Relaxed structures from a DFT study of Hg on Ge's site in GeO2 (P42/mnm)

They can include metastable forms, forms that only their symmetry keeps from distorting, and reference structures, such as a clean host or a free molecule. Many lattices were held, and may come from another functional. Learned potentials proposed many of the starting structures, and made any amorphous part.

A supercell with the defect (47 Ge, 1 Hg and 96 O atoms, charge -1, net moment 1 μB), relaxed in HSE06:
144
Lattice="0 8.8233 8.6103 8.8233 0 -8.6103 0 8.8233 -8.6103" pbc="T T T"
O 7.454 7.453 -14.342
Ge 8.822 8.825 -14.289
O 7.974 5.271 -12.917
Ge 6.624 6.624 -12.913
O 5.272 7.975 -12.917
O 7.968 9.679 -12.872
Ge 8.817 4.417 -11.483
O 7.47 7.469 -11.469
Ge 4.417 8.816 -11.483
O 5.768 10.17 -11.479
O 7.476 11.878 -11.479
O 3.584 9.683 -10.06
O 5.272 12.374 -10.069
O 7.963 14.062 -10.06
O 7.961 5.265 -10.04
Ge 6.615 6.615 -10.043
O 5.266 7.961 -10.04
O 7.968 9.679 -10.034
Ge 6.61 11.037 -10.046
Hg 8.822 0.001 -8.611
O 7.484 3.038 -8.61
Ge 4.411 4.412 -8.61
O 5.759 5.759 -8.61
O 3.038 7.485 -8.611
O 7.469 7.469 -8.61
Ge 4.404 8.827 -8.61
O 5.764 10.177 -8.61
O 7.47 11.882 -8.61
Ge 8.819 13.243 -8.611
O 7.303 16.124 -8.61
Ge 6.608 2.215 -7.154
O 5.263 3.561 -7.178
O 3.56 5.264 -7.178
O 7.962 5.266 -7.181
Ge 2.214 6.609 -7.156
Ge 6.615 6.615 -7.178
O 5.265 7.961 -7.181
O 3.584 9.684 -7.161
O 7.968 9.679 -7.187
Ge 6.61 11.037 -7.175
Ge 2.255 11.078 -7.168
O 5.273 12.374 -7.151
O 7.962 14.062 -7.161
Ge 6.569 15.392 -7.167
O 7.905 0.918 -6.965
O 0.915 7.908 -6.969
O 7.47 7.47 -5.752
O 5.72 1.383 -5.717
O 3.06 3.06 -5.739
O 7.44 3.103 -5.717
Ge 4.411 4.412 -5.734
Ge 8.816 4.417 -5.738
O 1.38 5.723 -5.718
O 5.763 5.763 -5.739
O 3.1 7.443 -5.718
Ge 4.417 8.817 -5.738
O 1.37 10.193 -5.731
O 5.769 10.169 -5.741
O 3.072 11.895 -5.726
O 7.477 11.878 -5.741
Ge 4.412 13.235 -5.737
O 5.751 14.575 -5.726
Ge 6.613 2.21 -4.297
O 5.262 3.561 -4.302
O 3.56 5.264 -4.303
O 7.975 5.272 -4.303
Ge 2.209 6.614 -4.298
Ge 6.624 6.624 -4.307
O 0.855 7.969 -4.263
O 5.271 7.974 -4.304
O 3.552 9.673 -4.307
O 7.969 9.678 -4.348
Ge 2.2 11.023 -4.303
Ge 6.614 11.032 -4.313
O 0.849 12.374 -4.307
O 5.263 12.383 -4.307
O 3.561 14.086 -4.308
O 3.072 3.072 -2.885
Ge 4.411 4.412 -2.873
O 1.346 5.769 -2.87
O 5.751 5.751 -2.885
O 3.054 7.477 -2.87
O 7.453 7.453 -2.879
Ge 4.406 8.83 -2.872
O 1.354 10.177 -2.858
O 5.723 10.204 -2.893
O 3.06 11.883 -2.872
O 7.443 11.924 -2.893
Ge 0.007 13.229 -2.872
Ge 4.412 13.235 -2.876
O 1.383 14.544 -2.894
O 5.763 14.586 -2.872
O 3.103 16.264 -2.894
Ge 0 8.824 -2.843
O 7.907 9.739 -1.643
O 0.918 16.729 -1.645
O 3.55 5.273 -1.459
Ge 6.608 11.038 -1.455
Ge 2.215 15.432 -1.456
Ge 2.255 2.254 -1.442
O 0.861 3.584 -1.449
Ge 2.213 6.61 -1.436
Ge 6.568 6.568 -1.443
O 0.855 7.968 -1.424
O 5.239 7.963 -1.449
O 3.558 9.685 -1.429
Ge 2.208 11.032 -1.432
O 0.862 12.381 -1.429
O 5.263 12.383 -1.432
O 3.56 14.086 -1.433
O 1.522 1.521 0
O 3.137 3.137 0
Ge 0.004 4.404 0
Ge 4.412 4.412 0
O 5.686 5.687 0
O 1.353 5.764 0
O 3.059 7.47 0
Ge 0 8.823 0
Ge 4.419 8.819 0
O 1.354 10.177 0
O 5.785 10.162 0
O 3.064 11.887 0
O 1.338 14.609 0
O 0.86 3.584 1.449
Ge 2.214 6.61 1.435
O 0.855 7.968 1.424
O 5.24 7.963 1.449
O 3.558 9.685 1.429
Ge 2.208 11.032 1.433
O 0.862 12.381 1.429
O 3.551 5.272 1.459
Ge 0 8.823 2.843
O 1.347 5.768 2.869
O 3.055 7.477 2.869
Ge 4.406 8.83 2.873
O 1.354 10.177 2.858
Ge 0.006 13.23 2.872
Ge 2.21 6.613 4.297
O 0.856 7.968 4.261
O 3.551 9.672 4.307
Ge 2.2 11.023 4.303
O 0.849 12.375 4.307
Ge 0.001 8.822 5.678
O 1.37 10.194 5.731
